Calculated properties

| Formula | Symmetry | System | Theory | Remark | Result |
|---|---|---|---|---|---|
| fluorite-type YH2 | - | after r2SCAN structural relaxation | r2SCAN + Boltzmann transport with a constant mean free path | not checked against measurements | three-axis-averaged transverse orbital Δρ/ρ(0) at Bℓ = 100 T nm (ℓ the mean free path) 0.063 %; three-axis-averaged transverse orbital Δρ/ρ(0) at Bℓ = 1000 T nm (ℓ the mean free path) 5.4 %; longitudinal orbital MR ratio [ρ(B) − ρ(0)]/ρ(0) at Bℓ = 100 T nm, three-axis mean 0.057 %; longitudinal orbital MR ratio [ρ(B) − ρ(0)]/ρ(0) at Bℓ = 1000 T nm, three-axis mean 4.7 % |
| amorphous InGaZnO4 | - | O atom (bonded to 2 In, 1 Ga and 1 Zn; to 1 In, 1 Ga and 1 Zn without the defect; 3.98 Å from the defect) at interstitial H (charge -1; as a hydroxyl; nearest metals In at 2.6 Å, Zn at 2.6 Å, Ga at 2.7 Å, In at 2.7 Å and In at 2.7 Å) | r2SCAN | such values missed their lab check; a learned potential made the glass; metals trap two of the electrons, and in HSE06 such forms are almost never as stable as charge +1; the sign means little, as η is near 1 | ¹⁷O quadrupolar coupling constant C_Q -2.57 MHz; η (EFG) 0.99 |
| gas-phase reaction WF5 → WF4 + F | - | - | CCSD(T)//PBE0-D3(BJ) | - | ΔrH(298 K) 437.4 kJ mol⁻¹ |
| alpha-quartz SiO2 | - | interstitial Cu atom complexed with substitutional N on the O site, charge +1, spin 1/2, about C1 symmetry, nucleus: Cu with 1 N at 1.82 Å and 3 O at 1.93 to 2.31 Å, part of the defect and with the most spin | PBEsol on HSE06 geometries | transition-metal guests' couplings missed their lab check; the orbital term is left out, and may be large | axial hyperfine parameter b of copper-63 (A∥ = a_iso + 2b) 178 MHz |
| 3-hexyne adsorbed on hydroxylated monoclinic ZrO2(-111), with 4.5 bridging OH per nm² | - | coverage 0.75 per nm², intact | ωB97M-V//r2SCAN+rVV10 | not checked against measurements | E_ads (negative for stable adsorption) -0.86 eV |
| reaction Ir(CH2CHCHCH2)(Cp)* + O* → Ir(cyclo[CCHCHCHCH])(CH2CHCHCH2)* + OH* on Ir(111) | - | - | optB88-vdW//rev-vdW-DF2 | this method puts whole depositions too far uphill | surface reaction energy ΔE, each adsorbate in its own cell -2.65 eV |
| e + AlH(C2H3) → AlH + C2H3⁻ (dissociative attachment, gas phase) | - | - | B2GP-PLYP-D3(BJ)//ωB97X-D3(BJ) | not checked against measurements | thermochemical onset at 0 K 1.78 eV |
| Langmuir–Hinshelwood reaction between Al(N(CH3)2)2* and IrCl(CO)3* yielding Al(N(CH3)2)2Cl* and Ir(CO)3* on the Al/Ir-terminated IrAl(110) slab | - | - | harmonic transition-state theory on optB88-vdW//rev-vdW-DF2 | the same calculation in rev-vdW-DF2 missed its lab check on barriers; a lower path, on which other bonds change too, may exist; only an estimate, as no saddle converged | lg(kf/s⁻¹) at 200 °C, site-normalised, unit coverages 9.8; lg(kf/s⁻¹) at 300 °C, site-normalised, unit coverages 10.5; lg(kf/s⁻¹) at 400 °C, site-normalised, unit coverages 11.0; lg(k_rev/s⁻¹) at 300 °C, site-normalised, unit coverages 1.6 |
| a-In–Ga–Zn–O with cation ratio In:Ga:Zn = 2:1:1 | - | In atom (with a share of the trapped electrons; neighbours O at 2.10, 2.27 and 2.53 Å; nearest metal Zn at 2.60 Å; 3.08 Å from the defect) at interstitial H (charge -1; as a hydroxyl; nearest metals In at 2.6 Å, In at 2.6 Å, Ga at 2.6 Å, In at 3.0 Å and In at 3.1 Å) | LAK on r2SCAN geometries | such values missed their lab check, which had only other elements; a learned potential made the glass; it may ionize in a larger cell; metals trap two of the electrons, and in HSE06 such forms are almost never as stable as charge +1; includes a lasting rearrangement of the glass | ¹¹⁵In quadrupolar coupling constant C_Q -386 MHz; η (EFG) 0.31 |
| bare Ru(0001) slab | - | reaction Ru(PhEt)(Et-chd) → Ru(PhEt)* + Et-chd* (Ru(PhEt)(Et-chd) = (1-ethyl-1,4-cyclohexadiene)(ethylbenzene)ruthenium) at a full inhibitor layer of trimethoxy(propyl)silane (bound by Si(nPr)(OMe)3 → SiC6H15O3* + ½ H2; 1.9 per nm²), 1.57 nm² supercell | optB88-vdW//r2SCAN+rVV10 | not checked against measurements; a higher saddle may lie on the way; from a constrained structure, not a true saddle; the inhibitors move aside, over an unknown barrier | saddle-point energy relative to the isolated reactants 2.12 eV; activation energy Ea referenced to the adsorbed state 3.18 eV; transition-state energy difference between the inhibited and uninhibited surfaces (inhibited − uninhibited, each at its best site) 3.94 eV |
| the gas-phase ligand exchange SiH3N(CH3)2 + SiH3N(CH3)2 → SiH2(N(CH3)2)2 + SiH4 | - | - | transition-state theory with Eckart tunneling on r2SCAN-D4//ωB97X-D3(BJ) | not checked against measurements | log10 rate constant (cm3 molecule-1 s-1, 100 °C, high-P limit) -25.6; log10 rate constant (cm3 molecule-1 s-1, 200 °C, high-P limit) -23.7; log10 rate constant (cm3 molecule-1 s-1, 300 °C, high-P limit) -22.4; log10 rate constant (cm3 molecule-1 s-1, 400 °C, high-P limit) -21.5 |
| bare Cu(111) slab | - | reaction AlMe2(OiPr) → C5H12AlO* + H* (by C-H scission; AlMe2(OiPr) = isopropoxodimethylaluminium) at a full inhibitor layer of acetic acid (bound by AcOH → C2H3O2* + ½ H2; 6.7 per nm²), less one molecule per cell,, 1.48 nm² supercell | r2SCAN+rVV10 | not checked against measurements; the inhibitors move aside, over an unknown barrier | saddle-point energy relative to the isolated reactants 0.20 eV; activation energy Ea referenced to the adsorbed state 1.56 eV; transition-state energy difference between the inhibited and uninhibited surfaces (inhibited − uninhibited, each at its best site) 0.94 eV; ΔEr for forming the adsorbed products from the non-interacting reactants -1.14 eV |
| dissociation of adsorbed CHCHO into adsorbed C2H2 and O on Mo(111) | - | - | harmonic transition-state theory on rev-vdW-DF2 | this method missed its lab check on barriers | log10 of the forward rate coefficient in s⁻¹ at 200 °C 6.5; log10 of the forward rate coefficient in s⁻¹ at 300 °C 7.6; log10 of the forward rate coefficient in s⁻¹ at 400 °C 8.4; lg(k_rev/s⁻¹) at 300 °C, site-normalised, unit coverages -3.8 |
| In3AlAs4 | P-43m | H on As's site, an ordered alloy | r2SCAN+rVV10 with HSE06 band edges | spin-orbit coupling matters here, and is left out | ε(+2/0) − Ev 0.39 eV; Ec − ε(+2/0) 0.65 eV |
| gaseous In(OAc)3 | - | - | PBE0-D3(BJ) | - | shortest In-O bond in the coordination sphere of the central atom 2.193 Å; longest In-O bond length, centre to ligand 2.196 Å; IAO charge on the central In 1.41 e; Q_Bader of the central In 1.98 e |
| amorphous In-Ga-Zn oxide (In:Ga:Zn = 3:1:1) | - | O atom (bonded to 3 In and 1 Zn; 3.17 Å from the defect) at an O vacancy holding one H (charge -1; as H on metal; the missing O was bonded to 3 In and 1 Ga; nearest metals Ga at 1.7 Å, In at 2.4 Å, In at 2.6 Å, In at 2.9 Å and In at 3.4 Å) | HSE06 on r2SCAN geometries | such values missed their lab check; a learned potential made the glass; it may ionize in a larger cell; metals trap two of the electrons, and in HSE06 such forms are almost never as stable as charge +1; includes a lasting rearrangement of the glass | ¹⁷O quadrupolar coupling constant C_Q 1.53 MHz |